Relaxed structures from a DFT study of Bi on In's site in InAl3As4 (P-43m)

They can include metastable forms and reference structures, such as a clean host or a free molecule. Learned potentials proposed many of the starting structures, and made any amorphous part.

A periodic cell (Al18As24BiIn5, charge +2), relaxed in r2SCAN:
48
Lattice="-5.7807 -5.7807 5.7807 -5.7807 5.7807 5.7807 -5.7807 0 -11.5614" pbc="T T T"
As -7.282 1.516 -7.269
Al -8.627 -2.858 -5.829
In -5.781 -0.006 -5.76
Al -8.632 2.877 -5.722
As -7.295 -1.513 -4.268
As -10.048 1.493 -4.277
As -9.996 -4.226 -4.232
Al -11.592 -2.86 -2.858
Al -2.928 -0.051 -2.925
Al -8.663 -0.002 -2.885
Al -11.502 2.876 -2.871
Al -5.779 2.877 -2.88
As -15.77 -1.55 -1.566
As -7.287 -4.269 -1.524
As -10.034 -1.522 -1.515
As -4.31 -1.493 -1.506
As -13.039 1.511 -1.514
As -7.294 1.509 -1.507
As -10.055 4.285 -1.49
Al -8.67 -2.912 -0.003
In -11.521 0 -0.008
In -5.817 0.001 0.005
Al -8.669 2.884 -0.001
As -10.054 -4.272 1.514
As -13.028 -1.496 1.5
As -7.305 -1.522 1.51
As -10.046 1.51 1.503
As -4.3 1.511 1.509
As -7.28 4.288 1.482
As -1.569 -1.551 1.561
Al -5.746 -2.86 2.851
Al -14.411 -0.052 2.917
Al -8.677 -0.002 2.879
Al -2.923 0.063 2.924
Al -11.559 2.881 2.874
Al -5.836 2.878 2.864
As -7.345 -4.224 4.225
As -10.046 -1.515 4.26
As -4.276 -1.5 4.27
As -7.291 1.495 4.269
In -11.558 -0.002 5.747
Al -8.706 2.878 5.715
Al -8.715 -2.857 5.824
In -5.782 0.017 5.777
Bi -5.782 5.778 5.779
As -7.284 -1.501 7.286
As -10.056 1.516 7.262
Al -8.635 0.063 8.631

A periodic cell (Al18As24BiIn5), relaxed in r2SCAN with forces of up to 0.10 eV/Å left:
48
Lattice="-5.7807 -5.7807 5.7807 -5.7807 5.7807 5.7807 -5.7807 0 -11.5614" pbc="T T T"
As -9.952 4.169 -7.382
As -10.058 -1.488 -7.269
As -7.262 1.489 -7.284
Bi -11.552 -5.777 -5.766
Al -8.632 -2.855 -5.787
In -11.551 0.023 -5.773
In -5.744 0.008 -5.783
Al -8.63 2.873 -5.772
As -13.05 -1.489 -4.283
As -7.258 -1.478 -4.277
As -10.038 1.515 -4.272
As -9.942 -4.15 -4.162
As -13.16 4.16 -4.162
Al -11.567 -2.857 -2.863
Al -5.774 -2.878 -2.888
Al -14.423 0.016 -2.895
Al -8.659 0.007 -2.891
Al -2.906 0.012 -2.91
Al -11.532 2.874 -2.856
As -7.267 -4.248 -1.483
As -10.051 -1.478 -1.498
As -4.263 -1.502 -1.51
As -13.044 1.5 -1.484
As -7.277 1.514 -1.511
As -10.029 4.279 -1.499
Al -8.66 -2.86 0.002
In -11.544 0.002 0.034
In -5.77 0.007 -0.018
Al -8.659 2.886 0.005
As -10.051 -4.245 1.491
As -13.063 -1.501 1.523
As -7.274 -1.477 1.504
As -10.045 1.519 1.522
As -4.272 1.507 1.495
As -7.288 4.284 1.507
Al -11.552 -2.881 2.895
Al -5.765 -2.857 2.875
Al -14.419 0.016 2.919
Al -8.661 0.011 2.898
Al -2.905 0.014 2.907
Al -5.79 2.877 2.869
As -7.377 -4.163 4.184
As -10.063 -1.479 4.277
As -7.283 1.515 4.283
Al -8.69 -2.851 5.79
In -11.568 0.006 5.79
Al -8.695 2.869 5.781
As -10.066 1.492 7.297

A periodic cell (Al18As24BiIn5, charge -2), relaxed in r2SCAN with forces of up to 0.12 eV/Å left:
48
Lattice="-5.7807 -5.7807 5.7807 -5.7807 5.7807 5.7807 -5.7807 0 -11.5614" pbc="T T T"
As -7.259 1.516 -7.272
Al -8.645 -2.779 -5.824
In -11.555 0.011 -5.776
In -5.72 0.033 -5.784
Al -8.693 2.929 -5.778
Bi -11.073 5.308 -5.288
As -7.243 -1.444 -4.295
As -10.055 1.512 -4.276
As -9.917 -3.951 -4.141
Al -5.802 -2.876 -2.891
Al -11.593 -2.785 -2.86
Al -8.677 0.001 -2.902
Al -11.558 2.935 -2.919
Al -2.816 0.097 -2.838
As -4.269 -1.483 -1.555
As -7.305 -4.287 -1.522
As -10.06 -1.445 -1.462
As -13.059 1.525 -1.494
As -7.282 1.512 -1.507
As -10.051 4.279 -1.5
Al -8.655 -2.871 -0.009
In -11.587 0.02 0.036
In -5.763 -0.01 -0.024
Al -8.679 2.899 0.006
As -4.277 1.521 1.444
As -10.015 -4.244 1.518
As -13.069 -1.503 1.521
As -7.284 -1.476 1.497
As -10.065 1.521 1.519
As -7.313 4.299 1.499
As -1.749 -1.667 1.652
Al -14.544 0.007 2.801
Al -5.808 2.875 2.815
Al -11.542 -2.877 2.887
Al -5.847 -2.904 2.925
Al -8.677 0.015 2.885
Al -2.924 0.061 2.896
As -10.048 -1.49 4.272
As -4.303 -1.453 4.251
As -7.291 1.522 4.27
As -7.158 -4.34 4.391
Al -8.615 -2.904 5.715
Al -8.748 2.873 5.748
In -11.585 -0.002 5.764
As -7.301 -1.452 7.266
As -10.122 1.511 7.267
Al -8.672 0.059 8.631
As -9.906 -1.665 9.814

A periodic cell (Al18As24BiIn5, charge -1, atomic moments summing to 0.3 μB), relaxed in r2SCAN:
48
Lattice="-5.7807 -5.7807 5.7807 -5.7807 5.7807 5.7807 -5.7807 0 -11.5614" pbc="T T T"
Al -8.69 0.02 -8.642
As -10.058 -1.479 -7.27
As -7.241 1.494 -7.285
Al -8.638 -2.831 -5.77
In -11.553 0.002 -5.776
In -5.737 0.009 -5.786
Al -8.622 2.872 -5.773
Bi -11.552 5.572 -5.766
As -13.049 -1.479 -4.279
As -7.248 -1.467 -4.27
As -10.048 1.517 -4.277
As -9.987 -4.137 -4.211
As -13.227 4.106 -4.096
Al -5.767 -2.879 -2.883
Al -11.547 -2.835 -2.865
Al -14.418 0.02 -2.905
Al -8.665 0.017 -2.894
Al -2.87 0.052 -2.879
Al -11.542 2.873 -2.844
As -15.669 -1.667 -1.664
As -7.277 -4.247 -1.491
As -10.047 -1.463 -1.482
As -4.245 -1.492 -1.518
As -13.055 1.501 -1.463
As -7.278 1.52 -1.507
As -10.028 4.287 -1.512
Al -8.66 -2.867 0.006
In -11.556 0.009 0.038
In -5.759 0.009 -0.033
Al -8.661 2.894 0.006
As -10.047 -4.247 1.502
As -13.074 -1.488 1.523
As -7.27 -1.46 1.489
As -10.045 1.521 1.521
As -4.266 1.502 1.475
As -7.292 4.29 1.518
Al -11.558 -2.878 2.892
Al -5.777 -2.837 2.874
Al -8.655 0.018 2.902
Al -14.451 0.051 2.888
Al -5.783 2.874 2.855
As -7.331 -4.143 4.225
As -10.069 -1.47 4.277
As -7.276 1.518 4.287
Al -8.683 -2.835 5.78
In -11.582 0.008 5.788
Al -8.706 2.869 5.785
As -10.085 1.489 7.296

A periodic cell (Al18As24BiIn5, charge +1, atomic moments summing to 0.5 μB), relaxed in r2SCAN:
48
Lattice="-5.7807 -5.7807 5.7807 -5.7807 5.7807 5.7807 -5.7807 0 -11.5614" pbc="T T T"
As -10.054 -1.494 -7.285
As -7.269 1.504 -7.283
Al -8.624 -2.851 -5.811
In -11.552 0.021 -5.785
In -5.756 0.005 -5.778
Al -8.629 2.876 -5.755
As -13.05 -1.495 -4.289
As -7.268 -1.492 -4.279
As -10.04 1.506 -4.28
As -9.964 -4.185 -4.201
As -13.144 4.194 -4.196
Al -11.575 -2.856 -2.864
Al -14.413 0.037 -2.922
Al -8.657 0.005 -2.896
Al -2.913 -0.018 -2.924
Al -11.517 2.876 -2.87
As -15.744 -1.583 -1.594
As -7.269 -4.261 -1.508
As -10.038 -1.496 -1.513
As -4.283 -1.495 -1.515
As -13.043 1.508 -1.507
As -7.28 1.512 -1.517
As -10.039 4.283 -1.503
Al -8.659 -2.885 -0.009
Bi -17.329 0 0.001
In -11.531 0.005 0.002
In -5.79 0.004 -0.012
Al -8.661 2.885 -0.008
As -10.046 -4.257 1.495
As -13.042 -1.496 1.503
As -7.286 -1.498 1.5
As -10.041 1.515 1.505
As -4.283 1.509 1.496
As -7.283 4.284 1.489
Al -11.552 -2.891 2.889
Al -5.753 -2.857 2.857
Al -14.409 -0.016 2.912
Al -8.666 0.005 2.883
Al -2.912 0.038 2.91
Al -11.552 2.892 2.877
Al -5.809 2.877 2.86
As -7.358 -4.191 4.196
As -10.052 -1.495 4.264
As -7.283 1.506 4.269
Al -8.698 2.875 5.741
Al -8.699 -2.854 5.799
In -11.558 0.001 5.768
As -10.056 1.505 7.275

A periodic cell (Al18As24BiIn5, charge -1, atomic moments summing to 0.4 μB), relaxed in r2SCAN:
48
Lattice="-5.7807 -5.7807 5.7807 -5.7807 5.7807 5.7807 -5.7807 0 -11.5614" pbc="T T T"
As -10.065 -1.474 -7.275
As -7.248 1.501 -7.284
Al -8.629 -2.807 -5.785
In -11.555 0.009 -5.776
In -5.729 0.021 -5.784
Al -8.652 2.89 -5.79
Bi -11.383 5.525 -5.595
As -13.053 -1.475 -4.283
As -7.243 -1.452 -4.276
As -10.057 1.525 -4.282
As -9.942 -4.058 -4.167
Al -5.775 -2.875 -2.888
Al -11.557 -2.813 -2.853
Al -8.672 0.019 -2.899
Al -2.857 0.056 -2.872
Al -11.564 2.892 -2.874
As -7.271 -4.254 -1.489
As -10.046 -1.452 -1.47
As -4.254 -1.493 -1.53
As -13.059 1.505 -1.473
As -7.281 1.518 -1.507
As -10.047 4.294 -1.527
Al -8.651 -2.864 0.008
In -11.565 0.013 0.039
In -5.762 0 -0.033
Al -8.678 2.899 -0.009
As -10.034 -4.242 1.51
As -13.087 -1.487 1.515
As -7.267 -1.47 1.5
As -10.051 1.523 1.518
As -4.269 1.503 1.461
As -7.308 4.286 1.503
As -1.709 -1.673 1.662
Al -5.8 2.861 2.828
Al -11.562 -2.875 2.888
Al -5.789 -2.867 2.898
Al -8.663 0.014 2.895
Al -2.919 0.031 2.914
Al -14.46 0.052 2.879
As -4.131 4.113 4.075
As -7.26 -4.235 4.292
As -10.059 -1.486 4.274
As -7.286 1.516 4.279
Al -8.656 -2.866 5.763
In -11.578 -0.006 5.785
Al -8.73 2.858 5.77
As -10.099 1.488 7.29
Al -8.646 0.028 8.646

A periodic cell (Al18As24BiIn5, charge -2), relaxed in r2SCAN with forces of up to 0.12 eV/Å left:
48
Lattice="-5.7807 -5.7807 5.7807 -5.7807 5.7807 5.7807 -5.7807 0 -11.5614" pbc="T T T"
As -7.302 1.516 -7.235
Al -8.672 -2.839 -5.806
In -5.741 -0.007 -5.825
Al -8.771 2.97 -5.727
Bi -10.996 5.212 -5.469
As -7.253 -1.49 -4.311
As -10.069 1.461 -4.274
As -9.978 -4.062 -4.166
Al -11.621 -2.841 -2.865
Al -8.681 -0.041 -2.912
Al -2.82 0.069 -2.859
Al -11.578 2.878 -2.92
As -4.257 -1.525 -1.585
As -7.284 -4.294 -1.52
As -10.063 -1.499 -1.488
As -13.088 1.486 -1.5
As -7.277 1.476 -1.536
As -10.053 4.252 -1.545
In -5.761 -0.061 -0.062
Al -8.662 -2.902 -0.013
In -11.579 -0.017 0.001
Al -8.676 2.872 -0.037
As -4.289 1.469 1.407
As -10.026 -4.291 1.492
As -13.05 -1.514 1.521
As -7.28 -1.512 1.482
As -10.06 1.494 1.481
As -7.319 4.281 1.457
As -1.663 -1.638 1.585
Al -14.499 0.006 2.822
Al -5.829 2.832 2.76
Al -11.531 -2.907 2.87
Al -5.842 -2.933 2.912
Al -8.675 -0.012 2.86
Al -2.893 0.043 2.871
Al -11.572 2.873 2.86
As -4.266 -1.501 4.212
As -7.287 1.489 4.245
As -10.04 -1.518 4.252
As -7.169 -4.362 4.368
Al -8.616 -2.934 5.704
In -11.562 -0.025 5.746
In -5.745 -0.028 5.731
Al -8.721 2.861 5.733
As -7.272 -1.476 7.221
As -10.105 1.506 7.242
Al -8.66 0.034 8.578
As -9.796 -1.815 9.63

A periodic cell (Al36As48BiIn11, charge +2), relaxed in r2SCAN:
96
Lattice="5.7807 11.5614 5.7807 5.7807 5.7807 -11.5614 -5.7807 11.5614 -5.7807" pbc="T T T"
Al 0.06 14.416 -14.413
As 1.504 15.837 -13.04
In 0.002 11.581 -11.554
Al -2.878 14.466 -11.558
Al 2.847 8.713 -11.51
Al 2.9 14.445 -11.546
In -0.002 17.352 -11.54
Al 2.884 20.227 -11.548
As 4.283 10.074 -10.063
As -1.502 15.836 -10.051
As 4.276 15.842 -10.056
As 4.281 21.614 -10.061
As 1.511 13.071 -10.047
As 1.51 18.848 -10.045
As 7.294 24.606 -10.046
Al 0.002 8.685 -8.658
Al -2.851 11.605 -8.706
Al 2.887 11.562 -8.664
Al 5.768 14.444 -8.679
Al 0.012 14.462 -8.671
Al 2.887 17.335 -8.667
Al 0.003 20.233 -8.672
Al 5.77 20.228 -8.665
Al 2.893 23.106 -8.678
Al 2.855 5.825 -8.631
Al 5.735 8.71 -8.631
As 9.975 18.917 -7.366
As 4.272 7.291 -7.275
As 1.512 10.055 -7.284
As 7.288 10.055 -7.278
As -1.494 13.071 -7.29
As 4.265 13.075 -7.294
As 1.506 15.839 -7.277
As 7.261 15.837 -7.282
As 4.259 18.856 -7.291
As 1.504 21.621 -7.287
As 7.275 21.62 -7.287
As 4.261 24.64 -7.304
In 0.007 5.801 -5.778
Al 2.89 8.681 -5.768
In 0.023 11.571 -5.783
In 5.77 11.575 -5.785
Al 8.633 14.414 -5.834
Al -2.849 14.492 -5.827
Al 2.89 14.452 -5.778
In -0.003 17.356 -5.793
In 5.756 17.354 -5.782
Al 2.882 20.236 -5.785
Al -2.852 8.634 -5.718
As 1.515 7.289 -4.27
As -1.478 10.058 -4.278
As 4.286 10.059 -4.277
As 1.517 13.067 -4.271
As 7.299 13.073 -4.266
As -1.496 15.837 -4.274
As 4.274 15.841 -4.277
As 7.271 18.85 -4.269
As 1.513 18.854 -4.262
As 4.276 21.615 -4.281
As -4.205 13.121 -4.206
As 10.01 15.782 -4.226
Al 0.049 2.932 -2.932
Al -2.875 5.769 -2.875
Al 2.899 5.781 -2.894
Al 0.016 8.665 -2.882
Al 2.896 11.554 -2.894
Al 0.013 14.447 -2.897
Al 5.776 14.456 -2.898
Al 2.883 17.326 -2.887
Al -0.052 20.196 -2.927
Al -2.844 11.497 -2.844
As 1.499 4.292 -1.5
As -1.513 7.3 -1.514
As 4.268 7.295 -1.516
As 1.507 10.061 -1.506
As -1.512 13.084 -1.512
As 4.271 13.075 -1.521
As 1.501 15.833 -1.5
As 7.282 15.835 -1.505
As -1.516 18.831 -1.517
As 4.257 18.86 -1.52
As 1.557 21.562 -1.549
Bi -0.007 0.018 -0.006
In -0.001 5.812 -0.002
Al 2.882 8.663 -0.011
In -0.001 11.554 -0.003
In 5.78 11.574 -0.023
Al 2.896 14.447 -0.01
In -0.002 17.334 -0.002
As 1.512 7.295 1.512
As 4.28 10.057 1.479
As 1.51 13.081 1.51
As 7.292 13.07 1.492
As 4.275 15.84 1.492
Al 2.845 11.496 2.845
Al 2.877 5.766 2.877

A periodic cell (Al36As48BiIn11), relaxed in r2SCAN:
96
Lattice="5.7807 11.5614 5.7807 5.7807 5.7807 -11.5614 -5.7807 11.5614 -5.7807" pbc="T T T"
As 1.609 18.968 -15.729
Al 2.907 17.336 -14.43
Al 2.891 23.107 -14.447
As 4.263 13.07 -13.074
As 1.5 15.833 -13.063
As 4.28 18.849 -13.057
As 4.264 24.633 -13.074
In -0.003 11.561 -11.557
In 5.777 11.566 -11.562
Al 2.887 14.447 -11.557
In -0.002 17.347 -11.56
In 5.78 17.338 -11.559
Al 2.89 20.235 -11.556
In 5.78 23.131 -11.559
Bi 5.78 28.877 -11.552
Al 2.868 8.69 -11.55
As 4.275 10.058 -10.055
As 1.509 13.061 -10.054
As -1.505 15.833 -10.057
As 4.278 15.83 -10.059
As 7.277 18.841 -10.06
As 4.28 21.616 -10.053
As 7.291 13.062 -10.047
As 1.511 18.847 -10.048
As 7.293 24.63 -10.044
Al -2.858 11.559 -8.703
Al 2.887 11.555 -8.668
Al 0.001 14.441 -8.678
Al 5.78 14.447 -8.666
Al 2.892 17.329 -8.67
Al 8.653 17.329 -8.685
Al 0 20.23 -8.667
Al 5.786 20.232 -8.667
Al 2.89 23.114 -8.665
Al 8.67 23.109 -8.669
Al 2.852 5.777 -8.631
Al 5.775 8.697 -8.642
Al 5.777 25.981 -8.638
As 9.951 18.961 -7.388
As 4.265 7.291 -7.29
As 1.501 10.052 -7.282
As 7.271 10.075 -7.258
As -1.514 13.071 -7.292
As 4.264 13.069 -7.289
As 1.505 15.82 -7.295
As 7.284 15.83 -7.277
As 4.269 18.851 -7.295
As 1.504 21.613 -7.28
As 7.278 21.627 -7.277
As 4.266 24.612 -7.266
In -0.002 5.781 -5.778
Al 2.879 8.66 -5.775
In -0.002 11.566 -5.779
In 5.756 11.566 -5.759
Al 2.89 14.449 -5.776
Al 8.642 14.419 -5.768
Al -2.866 14.477 -5.782
In 0.018 17.347 -5.802
In 5.778 17.346 -5.779
Al 2.895 20.231 -5.779
Al 2.889 26.008 -5.778
As 1.502 7.28 -4.267
As 4.263 10.04 -4.272
As -1.506 10.054 -4.278
As 7.265 13.049 -4.258
As 1.509 13.067 -4.265
As 4.277 15.834 -4.273
As -1.481 15.856 -4.287
As 1.517 18.832 -4.29
As 7.288 18.847 -4.266
As 4.294 21.612 -4.287
As 9.926 15.724 -4.142
Al 0.008 2.909 -2.908
Al 2.889 5.775 -2.89
Al -0.002 8.667 -2.891
Al 2.887 11.549 -2.885
Al 0.001 14.454 -2.887
Al 5.777 14.45 -2.881
Al 2.892 17.334 -2.887
Al 0.006 20.202 -2.915
Al 5.779 20.227 -2.887
As 1.631 21.507 -1.628
As 1.504 4.277 -1.501
As 4.267 7.288 -1.513
As 1.498 10.048 -1.501
As 4.261 13.07 -1.508
As 1.506 15.835 -1.497
As 7.266 15.831 -1.48
As 4.29 18.832 -1.511
Al 2.889 8.666 0.002
In 5.778 11.565 0.001
Al 2.89 14.45 0.01
Al 2.917 20.2 0.001
As 4.279 10.049 1.505
As 7.29 13.066 1.511
As 4.28 15.844 1.502

A periodic cell (Al36As48BiIn11, charge -2), relaxed in r2SCAN:
96
Lattice="5.7807 11.5614 5.7807 5.7807 5.7807 -11.5614 -5.7807 11.5614 -5.7807" pbc="T T T"
Bi 0.496 16.872 -16.839
Al 0.014 14.514 -14.496
As 1.498 15.844 -13.037
In -0.004 17.369 -11.574
Al 2.897 20.24 -11.591
Al 2.88 14.474 -11.546
As 4.237 10.09 -10.085
As 1.493 13.079 -10.061
As -1.512 15.857 -10.08
As 4.287 15.864 -10.07
As 1.504 18.877 -10.061
As 4.268 21.634 -10.073
Al 5.751 8.766 -8.668
Al 2.866 11.574 -8.688
Al -0.012 14.465 -8.693
Al 5.783 14.484 -8.676
Al 2.894 17.358 -8.686
Al 5.795 20.26 -8.684
Al 2.901 23.146 -8.665
As 4.261 7.32 -7.312
As 1.484 10.076 -7.294
As 7.265 10.112 -7.259
As -1.529 13.101 -7.303
As 4.257 13.091 -7.308
As 1.507 15.843 -7.315
As 7.288 15.873 -7.312
As 4.272 18.875 -7.304
As 1.498 21.646 -7.287
As 7.308 21.618 -7.292
As 4.302 24.643 -7.295
Al 8.726 20.187 -5.856
Al -2.932 8.732 -5.77
Al 2.869 8.684 -5.793
In -0.014 11.588 -5.786
In 5.742 11.588 -5.762
Al -2.887 14.546 -5.813
Al 2.89 14.475 -5.787
Al 8.609 14.452 -5.794
In 0.022 17.369 -5.82
In 5.797 17.372 -5.786
Al 2.895 20.258 -5.786
In 5.796 23.123 -5.817
As 1.502 7.299 -4.288
As -1.475 10.063 -4.285
As 4.248 10.062 -4.276
As 1.5 13.096 -4.279
As 7.254 13.062 -4.269
As -1.477 15.892 -4.3
As 4.277 15.865 -4.287
As 1.515 18.844 -4.31
As 7.281 18.901 -4.284
As 4.301 21.646 -4.31
As -4.118 13.368 -4.12
As 9.805 15.7 -4.109
Al -2.986 11.522 -2.987
Al -0.01 20.234 -2.953
Al 2.904 23.158 -2.964
Al 2.876 5.793 -2.916
Al 0.016 8.694 -2.9
Al 5.776 8.694 -2.892
Al 2.875 11.577 -2.889
Al -0.03 14.459 -2.886
Al 5.777 14.477 -2.89
Al 2.899 17.365 -2.883
Al 8.598 17.376 -2.876
Al 5.753 20.241 -2.893
As 1.668 21.488 -1.752
As 1.479 4.309 -1.547
As -1.525 7.32 -1.525
As 4.256 7.311 -1.525
As 1.495 10.083 -1.494
As -1.542 13.042 -1.543
As 4.258 13.094 -1.512
As 1.493 15.851 -1.517
As 7.251 15.864 -1.481
As -1.514 18.879 -1.516
As 4.269 18.863 -1.483
In -0.012 5.804 -0.014
Al 2.887 8.703 0.002
In -0.004 11.622 -0.005
In 5.777 11.591 0.011
Al 2.879 14.479 0.012
Al 8.67 14.459 -0.031
In 5.746 17.343 0.014
In 0.005 17.369 0.001
As 1.504 7.306 1.503
As 4.253 10.093 1.504
As 1.52 13.079 1.518
As 7.28 13.121 1.495
As 4.271 15.839 1.523
As 1.513 18.855 1.51
Al 2.891 5.794 2.889
Al 5.708 14.408 2.94
Al 2.879 17.335 2.878
Al 2.961 11.659 2.957
As 4.396 12.986 4.39

A periodic cell (Al36As48BiIn11, charge -1, atomic moments summing to 0.5 μB), relaxed in r2SCAN:
96
Lattice="5.7807 11.5614 5.7807 5.7807 5.7807 -11.5614 -5.7807 11.5614 -5.7807" pbc="T T T"
Al 0.012 14.429 -14.384
As 1.519 15.859 -13.057
In 0.012 11.556 -11.568
Al -2.882 14.457 -11.563
Al 2.898 14.469 -11.554
In -0.002 17.368 -11.569
Al 2.894 20.248 -11.571
Al 2.883 8.728 -11.539
As 1.513 13.073 -10.062
As 4.292 15.847 -10.055
As -1.497 15.852 -10.062
As 1.517 18.865 -10.053
As 4.284 21.626 -10.058
As 4.291 10.084 -10.044
Al 5.819 8.647 -8.716
Al 0.002 8.676 -8.664
Al -2.816 11.593 -8.708
Al 2.897 11.574 -8.664
Al 0.013 14.464 -8.68
Al 5.797 14.47 -8.654
Al 2.902 17.349 -8.673
Al 0.006 20.242 -8.664
Al 5.794 20.237 -8.678
Al 2.89 23.118 -8.667
Al 2.857 5.811 -8.599
As 4.276 7.33 -7.284
As 1.503 10.072 -7.281
As 7.276 10.058 -7.295
As -1.501 13.11 -7.288
As 4.279 13.081 -7.285
As 1.519 15.838 -7.298
As 7.304 15.852 -7.268
As 4.281 18.863 -7.293
As 1.51 21.621 -7.274
As 7.288 21.636 -7.292
As 4.273 24.604 -7.26
In 0 5.773 -5.772
Al -2.821 8.65 -5.773
Al 2.883 8.683 -5.77
In -0.005 11.588 -5.785
In 5.77 11.55 -5.779
Al 2.899 14.46 -5.777
In 0.004 17.331 -5.795
In 5.79 17.359 -5.778
Al 2.897 20.229 -5.773
Al -2.932 14.428 -5.745
Al 8.679 14.462 -5.742
As -4.365 13.003 -4.367
As 1.503 7.292 -4.269
As -1.494 10.08 -4.267
As 4.267 10.057 -4.266
As 7.27 13.045 -4.276
As 1.512 13.084 -4.265
As -1.511 15.839 -4.289
As 4.289 15.841 -4.276
As 1.507 18.825 -4.295
As 7.299 18.866 -4.265
As 4.306 21.621 -4.296
As 9.89 15.701 -4.018
Al 0.026 2.947 -2.902
Al -2.884 5.787 -2.888
Al 2.899 5.792 -2.886
Al 0.009 8.69 -2.886
Al -2.942 11.601 -2.945
Al 2.892 11.567 -2.882
Al 5.789 14.448 -2.888
Al -0.007 14.467 -2.889
Al -2.87 17.342 -2.872
Al 2.898 17.339 -2.894
Al 0.04 20.243 -2.886
As 1.763 21.482 -1.677
As 1.521 4.301 -1.493
As -1.506 7.307 -1.508
As 4.279 7.3 -1.506
As 1.51 10.066 -1.493
As -1.534 13.075 -1.536
As 4.271 13.082 -1.502
As 1.508 15.845 -1.5
As 7.268 15.839 -1.48
As 4.306 18.823 -1.509
As -1.497 18.88 -1.5
In 0.009 5.809 0.005
Al 2.91 8.689 0.014
In -0.021 11.584 -0.025
In 5.786 11.577 0.005
Al 2.886 14.456 0.012
In 0.006 17.363 0.003
As 1.527 7.303 1.524
As 4.297 10.071 1.52
As 1.493 13.056 1.491
As 7.298 13.084 1.513
As 4.274 15.854 1.504
As 1.517 18.872 1.514
Al 2.905 11.579 2.903
As 4.163 13.269 4.157
Bi 5.471 11.185 5.47

A periodic cell (Al36As48BiIn11, charge +1, atomic moments summing to 0.5 μB), relaxed in r2SCAN:
96
Lattice="5.7807 11.5614 5.7807 5.7807 5.7807 -11.5614 -5.7807 11.5614 -5.7807" pbc="T T T"
Al 0.029 14.417 -14.413
As 4.275 18.858 -13.065
As 4.268 24.625 -13.072
As 1.502 15.838 -13.049
In 0.004 11.572 -11.558
Al 2.894 14.447 -11.552
Al -2.885 14.457 -11.558
Al 2.887 20.23 -11.551
Al 2.859 8.703 -11.53
In -0.002 17.352 -11.548
As 4.281 10.068 -10.059
As -1.503 15.836 -10.055
As 4.278 15.836 -10.058
As 7.282 18.849 -10.059
As 4.28 21.615 -10.058
As 1.511 13.067 -10.05
As 7.291 13.069 -10.049
As 1.51 18.847 -10.047
As 7.291 24.619 -10.049
Al 0.001 8.676 -8.664
Al -2.854 11.581 -8.704
Al 2.887 11.558 -8.666
Al 5.775 14.445 -8.673
Al 0.008 14.454 -8.674
Al 2.89 17.331 -8.671
Al 8.639 17.304 -8.701
Al 0 20.23 -8.671
Al 5.777 20.228 -8.668
Al 2.89 23.107 -8.671
Al 2.855 5.8 -8.632
Al 5.756 8.704 -8.635
As 9.964 18.939 -7.376
As 4.268 7.291 -7.281
As 1.506 10.055 -7.282
As 7.284 10.065 -7.269
As -1.502 13.072 -7.292
As 4.264 13.072 -7.292
As 1.507 15.833 -7.285
As 7.271 15.836 -7.28
As 4.264 18.852 -7.294
As 1.501 21.616 -7.284
As 7.277 21.622 -7.286
As 4.262 24.623 -7.285
In 0.002 5.791 -5.775
Al 2.885 8.673 -5.771
In 0.012 11.571 -5.782
In 5.762 11.569 -5.776
Al 2.889 14.45 -5.778
Al 8.633 14.415 -5.8
Al -2.857 14.485 -5.804
Bi 11.559 17.341 -5.78
In 0.004 17.35 -5.798
In 5.765 17.351 -5.781
Al 2.888 20.233 -5.784
Al -2.854 8.637 -5.749
As 1.51 7.286 -4.268
As -1.489 10.058 -4.278
As 4.275 10.052 -4.274
As 1.513 13.067 -4.269
As 7.278 13.057 -4.263
As -1.489 15.847 -4.277
As 4.275 15.836 -4.279
As 1.516 18.838 -4.281
As 7.28 18.848 -4.269
As 4.285 21.614 -4.287
As -4.189 13.153 -4.187
As 9.969 15.75 -4.184
Al 0.029 2.922 -2.919
Al -2.884 5.77 -2.883
Al 2.894 5.778 -2.892
Al 0.008 8.666 -2.885
Al -2.858 11.526 -2.856
Al 2.889 11.55 -2.889
Al 0.008 14.449 -2.892
Al 5.774 14.452 -2.89
Al 2.888 17.327 -2.889
Al -0.022 20.197 -2.926
As 1.594 21.531 -1.59
As 1.502 4.287 -1.499
As -1.515 7.295 -1.514
As 4.268 7.292 -1.514
As 1.503 10.055 -1.501
As 4.265 13.071 -1.515
As 1.503 15.834 -1.5
As 7.273 15.833 -1.493
As 4.275 18.843 -1.516
In -0.003 5.803 -0.002
Al 2.886 8.664 -0.004
In -0.003 11.557 -0.002
In 5.779 11.57 -0.014
Al 2.891 14.447 -0.001
In -0.002 17.339 0
As 4.28 10.055 1.491
As 7.29 13.067 1.501
As 4.275 15.841 1.497
Al 2.886 5.771 2.887

A periodic cell (Al18As24BiIn5, charge +2), relaxed in HSE06:
48
Lattice="-5.7807 -5.7807 5.7807 -5.7807 5.7807 5.7807 -5.7807 0 -11.5614" pbc="T T T"
As -7.281 1.514 -7.269
Al -8.629 -2.855 -5.826
In -5.778 -0.009 -5.764
Al -8.634 2.874 -5.722
As -13.064 -1.496 -4.276
As -7.291 -1.51 -4.271
As -10.053 1.494 -4.278
As -10.006 -4.232 -4.237
Al -11.595 -2.855 -2.855
Al -8.663 0 -2.886
Al -2.932 -0.047 -2.927
Al -11.503 2.873 -2.866
Al -5.779 2.877 -2.881
As -15.78 -1.544 -1.558
As -7.284 -4.272 -1.513
As -10.038 -1.516 -1.513
As -4.302 -1.5 -1.51
As -13.044 1.511 -1.51
As -7.29 1.505 -1.504
As -10.053 4.285 -1.493
Al -8.67 -2.907 -0.002
In -11.53 -0.004 -0.01
In -5.806 -0.005 -0.002
Al -8.669 2.882 -0.002
As -10.057 -4.273 1.508
As -13.035 -1.497 1.501
As -7.3 -1.514 1.506
As -10.05 1.506 1.499
As -4.298 1.511 1.505
As -7.284 4.288 1.486
As -1.556 -1.541 1.552
Al -5.747 -2.856 2.848
Al -14.407 -0.047 2.92
Al -8.677 0 2.88
Al -2.923 0.065 2.923
Al -11.562 2.877 2.874
Al -5.838 2.874 2.861
As -7.336 -4.231 4.232
As -10.047 -1.513 4.264
As -4.273 -1.501 4.268
As -7.289 1.496 4.273
Al -8.706 2.875 5.719
Al -8.712 -2.854 5.825
In -11.558 -0.008 5.753
In -5.777 0.012 5.774
As -10.059 1.514 7.263
Al -8.636 0.064 8.633
Bi -11.56 0 11.556
